Simulation summary

* CdSc2S4 (space group Fd-3m): r²SCAN net magnetization 0.00 μ_B/atom
* Lu$_2$V$_2$O$_7$ (space group P$\bar{1}$, #2): r2SCAN+U ΔH$_f$ -3.15 eV per atom
* Ti9SnO20 (space group C2/m): r2SCAN with the gap of HSE06, with independent particles largest principal value of the long-wavelength refractive index n$_∞$ 2.49, effective single-oscillator energy 6.8 eV
* Fe$_{13}$Ga$_3$ (space group Pm$\bar{3}$m, #221): r²SCAN net magnetization 2.08 μ_B/atom
* Ca$_5$In$_2$Sb$_6$ (space group Pbam, #55): r2SCAN+rVV10 ΔH$_f$ -0.94 eV per atom
* CaAs$_2$O$_6$ (space group P$\bar{3}$1m, #162): Boltzmann equation in r2SCAN relative coherence contribution to the lattice thermal conductivity at room temperature (BTE, r2SCAN) 1.91 %, r2SCAN Boltzmann-transport lattice thermal conductivity anisotropy (highest/lowest direction) at room temperature 2.79, lattice contribution to the thermal conductivity along the least conducting axis at room temperature, calculated by solving the BTE with the r²SCAN functional 7.81 W/m-K, ⟨Γ/ω⟩ (phonon BTE, r2SCAN, 300 K) 0.85 %, average lattice thermal conductivity at room temperature (r2SCAN) 17.1 W/m-K
* trigonal V$_6$C$_5$: r²SCAN theoretical energy band gap 0.00 eV [experimental value: V6C5 (phase not stated): band gap 0 eV (metallic, no gap)]
* Rb2VO3 (space group Cmce): HSE06, on the structure from r2SCAN+U electronic part of the relative permittivity (ε$_{el}$) 2.90
* Ca$_3$Ni$_4$Si$_4$ (space group Immm, #71): GGA-PBEsol calculated density 4.21 g/cc, energy relative to the most stable decomposition products 47 meV/atom, density of states at the Fermi level 0.50 per eV per atom
* Cu$_6$FeSnS$_8$ (space group F$\bar{4}$3m, #216): r²SCAN V/N 18.4 Å^3/atom
* Zr$_2$AlC MAX phase, compare: mixture: GGA-PBEsol PBEsol equilibrium volume 16.99 Å^3/atom, PBEsol formation enthalpy ΔH$_f$ at 0 K -0.707 eV per atom
* La$_2$Pd$_3$Si (space group Pmm2, #25): phonons alone in r2SCAN, at 300 K electron λ$_{mfp}$ (300 K, r2SCAN, any SOC correction applied) 3.6 nm, phonon-limited electrical resistivity at room temperature 67.77 μΩ cm
* Sr$_2$La$_2$O$_5$ (space group Cmcm, #63): PBE0 V/N 17.4 Å^3/atom
* CuHgSeI (space group Pbam): r2SCAN+rVV10 calculated density 7.08 g/cc, energy relative to the most stable decomposition products 24 meV/atom, crystal binding energy relative to isolated atoms 2.49 eV per atom
* LaY$_3$S$_6$ (space group P2$_1$/m, #11), temperature: 300, mass of: Y, mass: 45.0: Boltzmann equation in r2SCAN+rVV10, with Y's mass set to 45 off-diagonal share of the phonon thermal conductivity at room temperature from r2SCAN Boltzmann transport with one atomic species assigned a different mass 7.91 %, four-phonon scattering fraction for heat-carrying modes at room temperature from the Boltzmann transport equation with r2SCAN and an altered atomic mass for one element 4.1 %, Λ$_{50}$ at room temperature (phonon BTE, r2SCAN, mass of one element changed) 25.3 nm, a-axis lattice thermal conductivity κ$_{lat}$ at room temperature with mass substitution on one element (r2SCAN, phonon BTE) 2.75 W/m-K, κ$_L$ along b at room temperature (r2SCAN, phonon BTE, modified mass for one element) 5.40 W/m-K, r²SCAN Boltzmann transport lattice thermal conductivity κ$_{lat}$ along c at room temperature with an artificial mass for one element 3.64 W/m-K
* beta-WB (space group Cmcm): r²SCAN r2SCAN logarithmically averaged phonon energy ħω_log 23.6 meV, λ$_L$ (clean limit, r2SCAN) 34 nm, clean-limit coherence length (r2SCAN) 109 nm, relative spread of the superconducting gap Δ$_k$ across the Fermi surface in r2SCAN 49 %, λ$_{ep}$⟨(ħω)²⟩ with the r²SCAN functional 868 meV²
* CaIn$_5$O$_8$ (space group R$\bar{3}$m, #166): r²SCAN bulk modulus 144 GPa
* LiYNiF$_6$ (space group P4$_2$nm, #102): r2SCAN+U (remark: the magnetic order is undecided) net magnetization 0.22 μ_B/atom
* CsCuSe$_2$ (space group P2$_1$/c, #14), temperature: 300: Boltzmann equation in r2SCAN average frequency-normalised phonon broadening at room temperature at the r2SCAN level 5.0 %
* (114) Fe$_5$Al$_2$Si surface (space group I4/mmm, #139): r²SCAN E$_{vac}$ − E$_F$ 4.64 eV
* AgZn$_2$GaSe$_4$ (space group I$\bar{4}$2m, #121): PBEsol, with HSE06's band energies electron weighted mobility μ$_w$ (mobility × DOS mass^(3/2)) 45 cm²/Vs, product of the hole mobility and the 3/2 power of the relative DOS effective mass 50 cm²/Vs, in-plane hole mobility (ab plane of a tetragonal, trigonal or hexagonal crystal) 59 cm²/Vs, c-axis electron mobility (tetragonal, trigonal or hexagonal) 1000 cm²/Vs, ambipolar mobility 122 cm²/Vs
* Er2Fe3Al (space group R-3m), (11-23) surface: r²SCAN surface energy σ 1.58 J/m^2
* (10$\bar{1}$) Sr$_5$Ti$_5$O$_{13}$ surface (space group P$\bar{1}$, #2): r²SCAN E$_{vac}$ − E$_F$ 2.87 eV
* Ir$_3$Se$_8$ (space group R$\bar{3}$, #148): r²SCAN second-highest principal plasma energy divided by the highest 1, planar-surface α$_s$ 59 %, visible light transmission (VLT) at 10 nm film thickness 26 %, plasmonic figure of merit −ε′/ε″ at 633 nm 0.00, optical reflectance for 633 nm light 44 %, polarization contrast in reflectance at 633 nm 9 points
* AsTeSe$_2$ (space group P1, #1): an optimally tuned hybrid (PBE-based) tuned short-range Fock exchange fraction α 25.6 %, position variance ⟨r²⟩ − ⟨r⟩² of the tuning Wannier function 3.21 Å²
* Y$_2$BiSe (space group R$\bar{3}$m, #166): r2SCAN+rVV10 net magnetization 0.00 μ_B/atom
* Ba$_4$Nb$_2$O$_9$ (space group P6$_3$/m, #176): HSE electronic part of the relative permittivity (ε$_{el}$) 3.56, lowest zone-centre optical mode frequency 41 1/cm, frequency of the highest optical mode at the Γ point (LO–TO splitting included) 809 1/cm
* SnVO$_4$ (space group I4$_1$md, #109): r2SCAN+U shear modulus of elasticity 103 GPa, elastic modulus 266 GPa
* ScInSn (space group Cmcm, #63): r2SCAN+rVV10 transport spin polarisation P$_t$ (negative for minority spin) 0.00 %, v$_F$ (rms) 5.97 10⁵ m/s, minimum plasma energy ħω_p over all directions 4.02 eV, resistivity–MFP product 15.0 10⁻¹⁶ Ω m², product of bulk resistivity and mean free path along the most favourable axis 10.4 10⁻¹⁶ Ω m², resistivity times electron mean free path along the axis where the product is largest 19.2 10⁻¹⁶ Ω m²
* (120) AgHg$_2$BS$_4$ surface (space group Pmn2$_1$, #31): r2SCAN+rVV10 surface energy σ 0.37 J/m^2
* ZnInGeAs$_3$ (space group Cm, #8): r²SCAN bulk modulus 64 GPa
* KNb3O8 (space group P21/c): HSE theoretical E$_g$^dir 4.55 eV